DFT results

HSE06 hybrid DFT predicts that tetragonal KAcPo$_2$ (I4$_1$/amd) has a calculated minimum direct energy gap of 2.05 eV.

r2SCAN meta-GGA predicts that trigonal Cs$_3$V$_5$O$_{14}$ (P31m) has a calculated minimum direct energy gap of 2.44 eV.